DFT results

GaCr$_{5}$Se$_{8}$ [C2/m] by DFT-r2SCAN → electron mass (along b) 0.87 m_e, electron mass (at 15° from the normal to the ab plane) 1.1 m_e, electron mass (at 15° from a) 2.1 m_e
Ba$_{4}$Sb$_{4}$Se$_{11}$ [Pnnm] by DFT-HSE06 → calculated least direct gap 1.70 eV, calculated band gap with spin-orbit coupling 1.63 eV, calculated least direct gap with spin-orbit coupling 1.63 eV